Computed values

Formula & System & Theory & Magnetic moment [μB per atom] \\
\hline
CdCl2-type CoCl2 & freestanding sheet, 2 layers & rev-vdW-DF2 & 1.00 \\